DFT results

- tetragonal ReWO<sub>6</sub> [P4/mmm], under uniaxial strain of +3% in the [001] direction: PBEsol (remark: doubtful) shortest O–neighbor distance in the first coordination shell 1.875 angstrom
- TaWMo2Se8 [P-6m2], -2.4% biaxial strain in the (0001) plane, other dimensions held: LDA mean density of states in a window of roughly ±0.4 eV centred on E<sub>F</sub> 0.220 states/eV per atom
- trigonal Al<sub>5</sub>GaP<sub>3</sub>As<sub>3</sub> [P3m1], at 1 GPa: GFN1-xTB (tight binding) cell volume per atom 21.4 A^3/atom
- trigonal ZrSiC<sub>2</sub> [P3m1]: PBEsol hole conductivity effective mass (directional harmonic mean) 0.566 m₀
- GaB4P5 [Cm]: HSE06@PBE calculated minimum direct band gap 1.309 eV
- cubic PbAgPtMn [P-43m]: LDA (VWN) mean density of states in a window of roughly ±0.4 eV centred on E<sub>F</sub> 0.465 states/eV per atom, spin polarisation of the electronic states near the Fermi level -21.57 %, maximum local spin moment 3.895 Bohr magnetons
- tetragonal InNi<sub>2</sub>Zr<sub>2</sub> [P4/mbm]: PBE ΔE<sub>f</sub> -0.52 eV/atom
- rhombohedral Al<sub>3</sub>LuO<sub>6</sub> [R3]: PBE m<sub>e</sub>* 0.40 m₀
- cubic strontium zirconate [Pm-3m]: HSE06@PBE calculated minimum direct band gap 5.571 eV
- monoclinic Pt<sub>2</sub>Hf<sub>2</sub>S<sub>7</sub>Se [Cm]: PBE D<sub>calc</sub> 6.620 g/cm^3, mean distance to the closest neighbouring atom 2.445 angstrom, unit cell dimension a 12.15 angstrom, lattice parameter b 7.363 angstrom, length of lattice vector c 7.278 angstrom, lattice angle β of the conventional cell 126.0 degrees
- monoclinic ZnCd<sub>3</sub>Se<sub>4</sub> [Pm], at 8 GPa: Stillinger-Weber (force field) lowest optical phonon frequency at Γ (imaginary shown as negative) 75.45 1/cm
- TiO2 [Pnma], +0.75% shear strain between [100] and [001]: PBEsol (remark: without LO-TO splitting) highest optical phonon frequency at Γ 1002 1/cm [experiment: unstrained TiO2 (rutile, P42/mnm): highest zone-centre phonon 826 cm⁻¹ (B2g, highest Raman-active mode)]